Computed values

beta-MoSi2 [P6222, no. 180], spin-paired calculation; r2SCAN; theoretical density 6.33 g/cm^3; cohesive energy 5.43 eV atom⁻¹; vs measured: MoSi2 (C40, hexagonal, P6222): density = 6.29 g/cm³ (X-ray)
Mg6IrV11O36 [Cm, no. 8]; r2SCAN; theoretical density 4.04 g/cm^3; energy relative to competing phases 40 meV atom⁻¹; cohesive energy 5.69 eV atom⁻¹
CsCa2Cu9As5 [P-6m2, no. 187]; r2SCAN; theoretical density 6.30 g/cm^3; energy relative to competing phases 9 meV atom⁻¹; cohesive energy 3.62 eV atom⁻¹; electronic density of states at the Fermi level N(EF) 0.13 per eV per atom
NiRh2O4 [Fd-3m]; r²SCAN+U; theoretical density 7.06 g/cm^3; energy relative to competing phases 50 meV atom⁻¹
In2SeS2 [Cc, no. 9]; r²SCAN+rVV10; theoretical density 4.69 g/cm^3; cohesive energy 3.54 eV atom⁻¹
ZnW2N4 [Pmn21, no. 31]; r2SCAN; theoretical density 10.49 g/cm^3; cohesive energy 5.46 eV atom⁻¹; electronic density of states at the Fermi level N(EF) 0.431 per eV per atom
Sc6HfZr2 [Amm2, no. 38]; PBEsol; theoretical density 5.07 g/cm^3; energy relative to competing phases 15 meV atom⁻¹; electronic density of states at the Fermi level N(EF) 1.51 per eV per atom
Cu2Mo4O13 [P-1]; r2SCAN; theoretical density 4.39 g/cm^3; energy relative to competing phases 34 meV atom⁻¹; cohesive energy 5.34 eV atom⁻¹